Simulation summary

Q: What does G0W0@r²SCAN give for MgZnSi2P4 (P2221) (start: r²SCAN)?
A: The lowest direct r2SCAN+G0W0 bandgap is 2.20 eV and the smallest vertical gap minus band gap by single-shot GW on r2SCAN orbitals is 0.00 eV.